DFT results

At the hybrid DFT (HSE06) level, a (110) film of ZrTaC (about 9 Å thick (on the ordered crystal's own axes), with Ge for the outermost C) shows a mean density of states in a window of roughly ±0.2 eV centred on EF of 0.511 states/eV per atom.